1. monoclinic LuGeF$_{7}$ (P2$_{1}$): DFT (r2SCAN) (remark: without LO-TO splitting) highest zone-center phonon frequency 685 cm-1
2. rhombohedral Nb$_{2}$CCl$_{2}$ (R$\bar{3}$m): r2SCAN+rVV10 net magnetic moment 0.00 μB/atom
3. orthorhombic GeP$_{2}$ (Pmc2$_{1}$): DFT (r2SCAN) volume 23.5 Å³/atom
4. triclinic InLi$_{3}$K$_{2}$O$_{4}$ (P$\bar{1}$), temperature: 300: Boltzmann equation in PET-MAD, on a structure that the potential relaxed and DFT didn't share of the lattice thermal conductivity that is tunnelling between modes at 300 K by the Boltzmann equation in a learned potential 34 %, share of the heat-carrying phonons' scattering that is by four-phonon collisions at 300 K by the Boltzmann equation in a learned potential 17 %, free path beyond which half of the heat is carried at 300 K by the Boltzmann equation in a learned potential 5.7 nm